{"formula": "gamma-Bi2MoO6", "case": "(111) surface plane", "xc": "r2SCAN+U", "surface energy σ [J m⁻²]": 0.58}
{"formula": "Ta5W2Mo2B2", "sg": "Cmmm", "xc": "r2SCAN", "elastic shear modulus [GPa]": 113, "tensile modulus [GPa]": 297}
{"formula": "Be3P2", "sg": "I-42d, tetragonal", "case": "temperature: 300, bands: hse06, carriers: electrons, doping: 19", "xc": "strained cells' levels (r2SCAN, without spin-orbit coupling)", "deformation potential constant E_1 for electrons [eV]": 3.5}
{"formula": "NaCaI3", "sg": "R-3, rhombohedral", "xc": "r2SCAN", "crystallographic density D_x [g/cm³]": 3.72, "E_hull (compound itself excluded from the hull) [meV/atom]": 17, "energy of cohesion [eV/atom]": 3.08}
{"formula": "Ga2Al4O9", "sg": "P-3c1, trigonal", "xc": "HSE06", "computed smallest direct gap [eV]": 6.68}
{"formula": "Li2Cu", "sg": "P6/mmm", "xc": "r2SCAN", "net magnetization [μB/atom]": 0.00}
{"formula": "NbVO4", "sg": "P-42_1m, tetragonal", "xc": "r2SCAN+U", "net magnetization [μB/atom]": 0.00}
{"formula": "Ba3MgTe2S3", "sg": "P6_3/mcm, hexagonal", "case": "(11-20) surface plane", "xc": "r2SCAN+rVV10", "work function [eV]": 2.66}
{"formula": "BeCr2S4", "sg": "Fd-3m, cubic", "case": "temperature: 300", "xc": "HSE06", "relative contribution of four-phonon processes to the scattering of heat-carrying modes at 300 K, from the Boltzmann transport equation with HSE06 [%]": 6.2, "mean free path above which phonons carry half of the heat at 300 K (Boltzmann transport, HSE06) [nm]": 229.4}
{"formula": "YHS", "sg": "P63/mmc", "xc": "r2SCANh", "mean atomic volume [Å³/atom]": 15.1}
{"formula": "CaCoO3", "sg": "Pnma, orthorhombic", "xc": "r2SCAN", "mean atomic volume [Å³/atom]": 10.0}
{"formula": "Lu5Ir3", "sg": "P6_3/mcm, hexagonal", "case": "(0001) surface plane", "xc": "r2SCAN", "surface energy σ [J m⁻²]": 1.14}
{"formula": "NaSrTiReO6", "sg": "P4mm", "xc": "r2SCAN", "E_form [eV/atom]": -2.62}
{"formula": "TlHg3Cd3GeAs3Se12", "sg": "R3, rhombohedral", "case": "(11-20) surface plane", "xc": "r2SCAN+rVV10", "remark": "may be polar", "surface energy σ [J m⁻²]": 0.49}
{"formula": "Hf4AlC2", "sg": "Cmcm, orthorhombic", "xc": "r2SCAN", "E_form [eV/atom]": -0.74}
{"formula": "Zr6RuAl2", "sg": "P-62m, hexagonal", "case": "(10-10) surface plane", "xc": "r2SCAN", "surface energy σ [J m⁻²]": 1.90}
{"formula": "beta-V2H", "sg": "C2/m, monoclinic", "case": "(001) surface plane", "xc": "r2SCAN", "surface energy σ [J m⁻²]": 1.97}
{"formula": "Sc3SnN", "sg": "Pm-3m, cubic", "case": "(110) surface plane", "xc": "PBEsol", "surface energy σ [J m⁻²]": 1.68}
{"formula": "K2NaSbSeS3", "sg": "Cm, monoclinic", "xc": "r2SCAN, of the electrons alone, at long wavelengths", "n_max − n_min": 0.085, "refractive index (RI)": 2.034}
{"formula": "Bi2SbAsO8", "sg": "P2_1, monoclinic", "xc": "r2SCAN+rVV10", "crystallographic density D_x [g/cm³]": 8.35, "E_hull (compound itself excluded from the hull) [meV/atom]": 80, "energy of cohesion [eV/atom]": 4.28}
{"formula": "KZn2ScO4", "sg": "R-3m, rhombohedral", "xc": "r2SCAN", "E_form [eV/atom]": -2.32}
{"formula": "Si13As9", "sg": "C2/m", "xc": "r2SCAN", "net magnetization [μB/atom]": 0.00}
{"formula": "PbHfSiO5", "sg": "P-1, triclinic", "case": "temperature: 300", "xc": "r2SCAN", "lattice thermal conductivity along the most conductive direction at 300 K (r2SCAN) [W/(m·K)]": 2.51, "average lattice thermal conductivity κ_L at 300 K without isotope scattering (Boltzmann transport equation, r2SCAN) [W/(m·K)]": 2.04, "proportion of heat-carrying phonon scattering due to four-phonon interactions in an r2SCAN BTE calculation at 300 K [%]": 13.9, "mean free path above which phonons carry half of the heat at 300 K (Boltzmann transport, r²SCAN) [nm]": 3.6, "κ_lat along the a axis at 300 K from the phonon Boltzmann equation in r2SCAN [W/(m·K)]": 1.92, "κ_lat,b (300 K, BTE, r2SCAN) [W/(m·K)]": 1.86}
{"formula": "ThIrSb", "sg": "F-43m, cubic", "xc": "r2SCAN", "elastic shear modulus [GPa]": 43, "tensile modulus [GPa]": 116}
{"formula": "ZrTiO4", "sg": "P2/c", "case": "temperature: 300", "xc": "Boltzmann equation in r2SCAN", "average κ_L at 300 K (BTE, r2SCAN) [W/(m·K)]": 6.47, "κ_lat along the lowest-conductivity axis (T = 300 K, r²SCAN) [W/(m·K)]": 4.65, "κ_L,max/κ_L,min (r2SCAN, 300 K)": 1.7, "mean relative phonon linewidth at 300 K (r2SCAN) [%]": 2.4, "off-diagonal fraction κ_OD/κ_L at 300 K (BTE, r2SCAN) [%]": 9.38}
{"formula": "Ca4In2Te5", "sg": "R-3m, rhombohedral", "xc": "r2SCAN", "crystallographic density D_x [g/cm³]": 4.77, "E_hull (compound itself excluded from the hull) [meV/atom]": 26, "energy of cohesion [eV/atom]": 3.69}
{"formula": "Cu4Ge11Te13", "sg": "Cm", "xc": "r2SCAN", "mean atomic volume [Å³/atom]": 26.1}
{"formula": "RbBaSnNbO6", "sg": "F-43m", "case": "temperature: 300", "xc": "Boltzmann equation in PET-MAD, on a structure that the potential relaxed and DFT didn't", "Tr(κ_L)/3 at 300 K (BTE, ML interatomic potential) [W/(m·K)]": 9.73, "MLIP-BTE lattice thermal conductivity κ_L in the best-conducting direction at 300 K [W/(m·K)]": 9.73, "LTC in the most thermally resistive direction at 300 K from the phonon Boltzmann equation with MLIP force constants [W/(m·K)]": 9.73, "max-to-min anisotropy ratio of the phonon thermal conductivity at 300 K from BTE calculations with a machine-learned force field": 1.00, "isotopically pure mean κ_L at 300 K (MLIP, BTE) [W/(m·K)]": 9.85, "mean relative phonon linewidth at 300 K (BTE, machine-learning potential) [%]": 1.60}
{"formula": "GaVO3", "sg": "P-1, triclinic", "xc": "r2SCAN+U", "net magnetization [μB/atom]": 0.00}
{"formula": "Cu2Zn2Ga", "sg": "P-3m1, trigonal", "xc": "r2SCAN", "computed band-gap energy [eV]": 0.00}
{"formula": "Ga4SbSi3P3N12", "sg": "P-43n, cubic", "xc": "first-order quasi-harmonic phonons in HSE06 (with r2SCAN's k-mesh correction)", "maximum linear thermal expansion coefficient over all directions at 300 K (HSE06) [ppm/°C]": 2.0, "largest absolute linear thermal expansion coefficient at 300 K (HSE06) [ppm/°C]": 2}
{"formula": "ordered Sc2Se0.5S2.5", "sg": "Pmmm, orthorhombic", "xc": "G₀W₀@r2SCAN (with r2SCAN's spin-orbit coupling added)", "computed minimum direct band gap (G0W0+SOC) [eV]": 2.41, "computed difference between the direct and fundamental band gaps (G0W0+SOC) [eV]": 0.00}